hexagonal Zr6TcSb2 (P-62m, #189) | r2SCAN meta-GGA | first-step gravimetric H2 capacity 0.23 %